Calculated properties

* Hf2TiO6 (P42/mnm), (001) surface, 4.7 Å film: r2SCAN+D3(BJ) surface energy 2.86 J/m2
* W3B2 (P4/mbm), (101) surface, 8.4 Å film: PET-MAD-S 1.6 (machine-learned potential) surface energy 3.48 J/m2
* GaAl3N3As (P3m1), (11-20) facet, 8.2 Å thick film: r2SCAN+D3(BJ)-ATM surface energy 0.81 J/m2
* Au3Ag (P-6m2), (11-20) facet, 4.3 Å thick film: PET-OMat-S (machine-learned potential) surface energy 0.86 J/m2
* K2CdSnS4 (C2), (100) facet, 7.1 Å thick film: mBEEF (remark: doubtful: it includes the strain energy of another functional's geometry) surface energy 0.27 J/m2
* HfZrCoSi2 (C2/m), (010) facet, 3.8 Å thick film: BEEF-vdW (remark: doubtful: it includes the strain energy of another functional's geometry) surface energy 2.47 J/m2
* WIr2Ga (P4/mmm), (110) surface, 8.0 Å film: r²SCAN surface energy 2.68 J/m2
* MgY2CoO6 (R-3), (11-20) facet, 10.8 Å thick film: r2SCAN+rVV10 (remark: doubtful: it includes the strain energy of another functional's geometry) surface energy 1.40 J/m2